Calculated properties

Task: estimate the r2SCAN+rVV10 result for Rb<sub>2</sub>CoI<sub>4</sub> [No. 11].
Answer: net spin moment 0.00 μB per atom

Q: What does r2SCAN give for Pa<sub>2</sub>O [No. 141]?
A: The net spin moment is 0.00 μB per atom.

Task: estimate the r2SCAN+rVV10 result for K<sub>2</sub>OsCl<sub>4</sub>F<sub>2</sub> [No. 139].
Answer: net spin moment 0.00 μB per atom

Q: What does r2SCAN+rVV10 give for NaSnC<sub>8</sub> [No. 164]?
A: The net spin moment is 0.00 μB per atom.

Q: What does r2SCAN+U give for MnTi3O6 [P1]?
A: The net spin moment is 0.30 μB per atom.

Q: What does PBE give for Ba3Al2Si3 [P-62m]?
A: The net spin moment is 0.00 μB per atom.

Task: estimate the PBE result for MnVO4 [P-1].
Answer: net spin moment 0.00 μB per atom

Q: What does r2SCAN give for PdHg<sub>2</sub>Pb<sub>2</sub> [No. 128]?
A: The net spin moment is 0.00 μB per atom.

Q: What does r2SCAN give for Ag<sub>2</sub>NiCl<sub>6</sub> [No. 12]?
A: The net spin moment is 0.04 μB per atom.

Q: What does r2SCAN give for open-framework silicon (Si24)?
A: The net spin moment is 0.00 μB per atom.

Q: What does r2SCAN+rVV10 give for BaSrHf2N4 [P4mm]?
A: The net spin moment is 0.00 μB per atom.

Task: estimate the r2SCAN+U+rVV10 result for Tl<sub>2</sub>NiCoCl<sub>6</sub> [No. 14].
Answer: net spin moment 0.00 μB per atom

Q: What does HSEsol give for ordered CsMg<sub>0.5</sub>Hg<sub>0.5</sub>F<sub>3</sub> [No. 194]?
A: The net spin moment is 0.00 μB per atom.

Task: estimate the r2SCAN result for BaZn<sub>2</sub> [No. 191].
Answer: net spin moment 0.00 μB per atom

Q: What does r2SCAN give for Tl<sub>2</sub>SnSe<sub>5</sub> [No. 140]?
A: The net spin moment is 0.00 μB per atom.

Task: estimate the r2SCAN result for manganese nickel nitride [No. 123] (remark: the magnetic order is undecided).
Answer: net spin moment 0.50 μB per atom